Computed values

At the r2SCAN meta-GGA level, TiSi2 (Cmcm) (C49 structure, axes a < c < b, in tension along [100], other stresses relaxed) (remark: past the first instability in r2SCAN) shows a shortest Si-Si distance (among the unstrained crystal's neighbours, at the highest stress) of 2.39 Å, a longest Si-Si distance (among the unstrained crystal's neighbours, at the highest stress) of 2.68 Å, a shortest Ti-Si distance (among the unstrained crystal's neighbours, at the highest stress) of 2.62 Å and a longest Ti-Si distance (among the unstrained crystal's neighbours, at the highest stress) of 2.97 Å.